Calculated properties

La2BiO5 (space group C2), neutral O interstitial, 32-atom cell by HSE06 hybrid DFT -> calculated widest band gap in the vicinity of the Fermi level 2.494 eV, calculated energy gap between occupied and unoccupied states 2.494 eV
Ge23Se (space group P1), far pair by HSE06 hybrid DFT -> calculated widest band gap in the vicinity of the Fermi level 0.288 eV, calculated energy gap between occupied and unoccupied states 0.000 eV
β-cristobalite silicon dioxide (space group I-42d, no. 122), Cr-on-Si substitution, 1 in 16 by r2SCAN meta-GGA -> calculated widest band gap in the vicinity of the Fermi level 2.320 eV, calculated energy gap between occupied and unoccupied states 2.320 eV [observed: undoped SiO2 (phase not stated): band gap = 9.0 eV (indirect)]
In7GaP6Sb2 (space group Cm, no. 8), Al-on-In substitution (site 4 of 5), 1 in 14 by DD-r2SCANH -> calculated widest band gap in the vicinity of the Fermi level 1.129 eV, calculated energy gap between occupied and unoccupied states 1.129 eV
Rb2CdSbH (space group P21/m) by AK13 -> calculated widest band gap in the vicinity of the Fermi level 2.402 eV, calculated energy gap between occupied and unoccupied states 2.402 eV
IrP2 (iridium diphosphide) (space group P21/c, no. 14), Ni-on-Ir substitution, 1 in 12 by HSE06 hybrid DFT -> calculated widest band gap in the vicinity of the Fermi level 0.430 eV, calculated energy gap between occupied and unoccupied states 0.000 eV [observed: undoped IrP2 (P21/c): optical gap = 1.1 eV (300 K, direct)]
ordered In0.4Al0.6N (space group I-4m2, no. 119) by DFT (PBEsol) -> calculated widest band gap in the vicinity of the Fermi level 1.435 eV, calculated energy gap between occupied and unoccupied states 1.435 eV
Y2CI2 (space group P-3m1, no. 164) by HSE06+D3(BJ) -> calculated widest band gap in the vicinity of the Fermi level 1.185 eV, calculated energy gap between occupied and unoccupied states 1.185 eV
Cd5ZnS4Se2 (space group Pmm2, no. 25) by DFT (PBEsol) -> calculated widest band gap in the vicinity of the Fermi level 0.829 eV, calculated energy gap between occupied and unoccupied states 0.829 eV
Cu2O (copper(I) oxide) (space group Pn-3m, no. 224), Ga-on-Cu substitution, 1 in 16 by mBEEF -> calculated widest band gap in the vicinity of the Fermi level 0.765 eV, calculated energy gap between occupied and unoccupied states 0.765 eV [observed: undoped Cu2O (Pn-3m): band gap = 2.2 eV (0 K)]
K2PdS2 (potassium palladium sulfide) (space group Cmc21, no. 36), neutral Pd self-interstitial, 30-atom cell by DD-RSH-CAM -> calculated widest band gap in the vicinity of the Fermi level 2.645 eV, calculated energy gap between occupied and unoccupied states 2.645 eV
LuScHfO5 (lutetium scandium hafnium oxide) (space group Cmc21, no. 36), vanadium-on-Hf substitution, 1 in 4 by r2SCANh -> calculated widest band gap in the vicinity of the Fermi level 2.467 eV, calculated energy gap between occupied and unoccupied states 2.467 eV, net spin magnetic moment per cell 1 μB, largest local spin magnetic moment μ_spin 0.828 μB